Calculated properties

Task: estimate the PBEsol result for monoclinic In<sub>4</sub>Al<sub>2</sub>NSbAs<sub>4</sub> (No. 6) (remark: without LO-TO splitting).
Answer: highest-frequency Γ mode without LO–TO splitting 488 cm^-1

Task: estimate the MACE-MPA-0 (machine-learned potential) result for orthorhombic CaAlNO (No. 26).
Answer: E<sub>form</sub> -2.09 eV atom⁻¹